r2SCAN predicts that a neutral Hg monovacancy in Ag2HgGeS4 [I-42m] (in the mercury-rich limit) (remark: ends as Ag on Hg's site beside a vacancy of Ag) has a change in net magnetisation of 0.0 μB. r2SCAN gives a neutral Zr vacancy in Zr2Au [I4/mmm] (Zr-rich) (remark: ends as Au on Zr's site beside a vacancy of Au) a change in net magnetisation of 0.0 μB. r2SCAN gives a neutral Hf monovacancy in HfNiAl [P-62m] (in the hafnium-rich limit) (remark: ends as Ni on Hf's site beside a vacancy of Ni) a change in net magnetisation of 0.0 μB. r2SCAN predicts that a neutral Ir monovacancy in pyrochlore Bi2Ir2O7 (in the iridium-rich limit) (remark: ends as Bi on Ir's site beside a vacancy of Bi) has a change in net magnetisation of 0.0 μB.